Computed values

| compound | case | method | remark | result |
|---|---|---|---|---|
| amorphous Al2O3 with 7.2×10¹⁴ OH/cm² | reaction O-H* + MoO2Cl2 → O-MoO2Cl* + HCl at a full inhibitor layer of octylphosphonic acid (bound by OctPO3H2 → OctPO3H2*; 4.5 per nm²), 1.11 nm² cell | rev-vdW-DF2//r²SCAN+rVV10 | not checked against measurements; an unconfirmed saddle; one patch of a glass that a learned potential made; the reference layer relaxed to a lower form; the slab has a lower form | ΔE‡ relative to the separated reactants 1.97 eV; surface reaction barrier starting from the adsorbed state 2.30 eV |
| bare copper(111) | reaction Ru(tmm)(CO)3 → Ru(tmm)(CO)2* + CO* (Ru(tmm)(CO)3 = tricarbonyl(trimethylenemethane)ruthenium) at a full inhibitor layer of hexanethiol (bound by HexSH → C6H13S* + ½ H2; 6.1 per nm²), 1.48 nm² cell, gas at 10 Pa | transition-state theory on rev-vdW-DF2//r²SCAN+rVV10 | not checked against measurements; a surface atom is drawn up, over an unknown barrier; from a constrained structure, not a true saddle; the final products' energy is unknown; with estimated vibrations | log10(r_net / s⁻¹) per site at 150 °C, competing reactions neglected -103.9; log10(r_net / s⁻¹) per site at 250 °C, competing reactions neglected -84.3; log10(r_net / s⁻¹) per site at 350 °C, competing reactions neglected -70.9 |
| clean (100)-oriented TiN surface | reaction ZrCp(NMe2)3 → Zr(C5H5)(NMe2)2* + NMe2* (ZrCp(NMe2)3 = (cyclopentadienyl)tris(dimethylamido)zirconium) at a full inhibitor layer of aniline (bound by aniline → C6H6N* + ½ H2; 4.5 per nm²), 1.78 nm² cell | rev-vdW-DF2//r²SCAN+rVV10 | not checked against measurements; from a constrained structure, not a true saddle; its electronic state is in doubt; the inhibitors move aside, over an unknown barrier | surface reaction barrier starting from the adsorbed state 5.07 eV |
| disordered RuO2 layer on Ru(0001), with 3.8 OH per nm² (a model of ruthenium's native oxide) | tricarbonyl(trimethylenemethane)ruthenium adsorbed on a full inhibitor layer of acetylacetone (enol) (bound by Hacac + OH* → C5H7O2* + H2O; 2.5 per nm²), 1.57 nm² cell | r²SCAN+rVV10 | one patch of a glass that a learned potential made | minimum interatomic distance between H of the adsorbed molecule and O of the inhibitor layer 2.40 angstrom; precursor Ru height relative to the top of the undisturbed layer (highest heavy atom) -0.5 angstrom; adsorbate net charge from Bader analysis -0.02 e |